{"compound": "CsRbSbTlCl6", "space_group": "F-43m", "method": "rev-vdW-DF2", "hole mass (harmonic mean over directions) [m_e]": 0.149}
{"compound": "In2SeS", "space_group": "Pm", "system": "(001) biaxial strain, ε = -2.4%", "method": "LDA", "hole mass (harmonic mean over directions) [m_e]": 0.207}
{"compound": "NaTlZn2F6", "space_group": "Pmm2", "system": "at 5 GPa", "method": "SCAN", "remark": "doubtful", "hole mass (harmonic mean over directions) [m_e]": 1.169}
{"compound": "GeSnS2Se2", "system": "2D slab, uniaxial ε = -2.4% along the shortest lattice translation", "method": "GLLB-SC", "hole mass (harmonic mean over directions) [m_e]": 0.422}
{"compound": "In2GaAlO6", "space_group": "R3", "system": "(0001) biaxial strain, ε = -3%", "method": "GGA-PBEsol", "remark": "doubtful", "hole mass (harmonic mean over directions) [m_e]": 2.212, "energy relative to the unstrained cell [meV/atom]": 27.42}
{"compound": "low quartz (SiO2)", "system": "under 4.5 GPa", "method": "LDA", "remark": "doubtful", "hole mass (harmonic mean over directions) [m_e]": 3.467}
{"compound": "Ba3ZrTi2O9", "space_group": "Cmm2", "method": "GGA-PBE", "remark": "doubtful", "hole mass (harmonic mean over directions) [m_e]": 1.250}
{"compound": "BaGa2O4", "space_group": "Cc", "method": "GGA-PBE", "hole mass (harmonic mean over directions) [m_e]": 1.412}
{"compound": "Al5BN6", "space_group": "R3", "method": "WC", "hole mass (harmonic mean over directions) [m_e]": 0.688}
{"compound": "cubic BaTiO3", "space_group": "Pm-3m", "system": "+3% biaxial strain in the (001) plane", "method": "GGA-PBE", "hole mass (harmonic mean over directions) [m_e]": 1.215, "energy relative to the unstrained cell [meV/atom]": 20.21, "mean in-plane stress, positive in tension [GPa]": 7.996}
{"compound": "K2Ag2SeTe", "space_group": "P4mm", "method": "WC", "hole mass (harmonic mean over directions) [m_e]": 0.281}
{"compound": "As4Se4BrClI2", "system": "2D slab, uniaxial ε = +2.25% along the shortest lattice translation", "method": "TPSS", "hole mass (harmonic mean over directions) [m_e]": 1.150}
{"compound": "BiSb3Se4Te2", "space_group": "Pm", "system": "(001) biaxial strain, ε = -1.5%", "method": "TPSS", "hole mass (harmonic mean over directions) [m_e]": 0.131}
{"compound": "BeZnS2", "space_group": "R3m", "system": "(0001) biaxial strain, ε = +2%", "method": "GGA-PBEsol", "hole mass (harmonic mean over directions) [m_e]": 0.493, "energy relative to the unstrained cell [meV/atom]": 7.119, "mean in-plane stress, positive in tension [GPa]": 3.331}
{"compound": "SnGeS4", "space_group": "P-3m1", "method": "mBJ", "hole mass (harmonic mean over directions) [m_e]": 0.954}
{"compound": "AlN", "space_group": "F-43m", "system": "+2% biaxial strain in the (111) plane, other dimensions held", "method": "GGA-PBE", "hole mass (harmonic mean over directions) [m_e]": 0.627, "energy relative to the unstrained cell [meV/atom]": 12.71, "mean in-plane stress, positive in tension [GPa]": 9.213}